{"formula": "bare (10-10) face of AlN", "case": "surface Al atom (bonded to 3 N, and to N of the adsorbate; level with the adsorbate-free surface's top heavy atom) beside intact adsorbed HNMe2, adsorbed at an areal density of 1.08/nm²", "xc": "PBEsol ΔSCF on r2SCAN+rVV10 geometries", "remark": "its lab check passed, but had no case like this; its calibration, in a metal, may not carry over", "binding energy Eb of the aluminum 2p3/2 level with respect to the vacuum level of the surface without adsorbates (calibrated to one measured line) [eV]": 77.70}
{"formula": "OH-terminated amorphous Al2O3 (7.2 OH nm⁻²)", "case": "surface Al atom (bonded to 4 O, and to O of the adsorbate; 1.7 Å below the adsorbate-free surface's top heavy atom) beside reacted HCOOH (split into CHO2 (on Al) and H (on O)), adsorbed at an areal density of 0.90/nm²", "xc": "HSE06 ΔSCF on r2SCAN+rVV10 geometries", "remark": "one small patch, and a learned potential made the glass; the surface is metastable, as it has a lower form; its calibration, in a metal, may not carry over; other products may be lower", "binding energy Eb of the aluminum 2p3/2 level with respect to the vacuum level of the surface without adsorbates (calibrated to one measured line) [eV]": 79.75}